{"compound": "Cu", "space_group": "Fm-3m, no. 225", "system": "(100) cleavage with Ir replacing Cu atoms at the fracture plane, Ir coverage 3.92 atoms nm⁻² or 1 per 4 primitive 1×1 cells of the plane, no net cell charge, cut through a 1.79 Å interlayer gap, Ir embedded in the bulk before separation", "method": "DFT-r2SCAN", "remark": "estimated from the stress that remains", "sheet-normal dilatation [angstrom]": 0.09}